With DFT-r2SCAN, we obtain for La₂ScAlO₆ [No. 148] a theoretical energy band gap of 5.04 eV.
Calculations on PdPtAsI [No. 156] with SevenNet-0 (machine-learned potential) yield a volume of 21.4 Å^3/atom.
With GFN1-xTB (tight binding), we obtain for a sheet of ZrPtS2Se2 (+3% uniaxial strain in its plane, at right angles to a shortest lattice vector, other dimensions held) a hole conductivity effective mass (directional harmonic mean) of 1.303 m0, a strain energy E_s of 2.890 meV/atom and an in-plane uniaxial stress (+ tensile, − compressive) of 0.782 N/m.
With HSE06@PBE, we obtain for GeSi₃O₈ [No. 65] (under biaxial strain of -3% in the (010) plane) a theoretical direct gap E_g,dir of 6.282 eV.